DFT results

compound  symmetry  case  theory  remark  net spin magnetisation per cell [Bohr magnetons]  largest atomic spin magnetic moment [Bohr magnetons]
Mg2ZrTiO6  P4mm  V substituting for Ti, 1 in 4  SCAN+rVV10  -  0.999  0.991
Ta2MoVS8  Pmm2  Cl substituting for S (next to 2 Ta and 1 V), 12.5% Cl  HSE12s  -  1.027  1.425
BaSrSi  Pnma  neutral Sr vacancy, 24-atom cell  SOGGA11  doubtful: the moment doesn't fit the electron count, so bands are partly filled on this k-mesh  1.32  0.095
Fe-langasite Sr3Fe3Si2SbO14  -  Zn at the Fe position (Zn_Fe), 1/6 substitution  BEEF-vdW  not the ground state  22.03  3.929
InSn2Br5  Fmmm  Pb substituting for In, 1 in 4  WC  doubtful: the moment doesn't fit the electron count, so bands are partly filled on this k-mesh  0.521  0.107
ordered In0.125Ga0.5Al0.375N  Cm  neutral vacancy on the N sublattice (V_N) (site 2 of 8), 32-atom simulation cell  GGA-PBEsol  doubtful: the moment doesn't fit the electron count, so bands are partly filled on this k-mesh  0.752  0.033
Mg4Zn3O7  Imm2  N substituting for O (site 4 of 7), 2.86% N  r2SCAN+D3(BJ)-ATM  -  1  0.431
ordered AlAs0.8Sb0.2  Cm  neutral vacancy on the Sb sublattice (V_Sb), 50-atom simulation cell  DFT-LDA  doubtful: the moment doesn't fit the electron count, so bands are partly filled on this k-mesh  0.747  0.041